Q: What does DFT-r2SCAN give for Mo2CoB2 in Immm, #71?
A: The formation energy from the elements is -0.46 eV atom⁻¹.

Q: What does DFT-HSE06 give for thallium gallium telluride in I4/mcm, #140?
A: The computed minimum direct band gap is 1.01 eV.